DFT results

Task: estimate the r2SCAN+SOC result for the (001) surface of LaPdSn in Pnma (11.9 Å film).
Answer: density of states within about 0.2 eV of the Fermi level 0.448 states/eV per atom

Task: estimate the hybrid DFT (HSE06) result for the (001) surface of NbAu2 in I4/mmm (12.1 Å film) (remark: doubtful: it includes the strain energy of another functional's geometry).
Answer: surface energy 1.1 J/m2

Q: What does DFT (r2SCAN) give for W$_{4}$Mo$_{4}$CoNi in #1?
A: The density of states within about 0.4 eV of the Fermi level is 0.827 states/eV per atom, the spin polarisation near the Fermi level is 3.42 %, the largest spin moment on one atom is 1.820 μB and the energy of mixing from W2Mo2Co and W2Mo2Ni in the Cm structure is 0.184 meV/atom.

Task: estimate the HSE12 result for L21 Rh$_{2}$NiSn(110) surface (4.3 Å film).
Answer: density of states within about 0.2 eV of the Fermi level 0.217 states/eV per atom, spin polarisation near the Fermi level 15.30 % and largest spin moment on one atom 1.543 μB